Calculated properties

Formula  System  Functional  Remark  Result
EtCOOH adsorbed on bare RuO2(110)  associative (non-dissociative) adsorption at 0.85 nm⁻²  vdW-DF2  at best metastable, as a reacted form is lower in r2SCAN+rVV10  closest bonding distance of adsorbate O to surface Ru 2.15 angstrom
OOH_ads on ruthenium (0001)  -  rev-vdW-DF2  a bond is so stretched that an adsorbate may be little more than its pieces; some starts fell apart, so it may be short-lived  shortest interfacial O–Ru bond, adsorbate O to surface Ru 2.08 angstrom; r(O–H) within the adsorbate 0.98 angstrom
O atom adsorbed on bare RuAl(110)  surface coverage 1.00 /nm²  rev-vdW-DF2  -  closest bonding distance of adsorbate O to surface Ru 2.02 angstrom
CH₃OH adsorbed on Ru/Si-terminated CsCl-type RuSi(110)  -  rev-vdW-DF2  -  shortest interfacial O–Ru bond, adsorbate O to surface Ru 2.31 angstrom; r(C–H) within the adsorbate 1.10 angstrom; r(C–O) within the adsorbate 1.45 angstrom; r(O–H) within the adsorbate 0.98 angstrom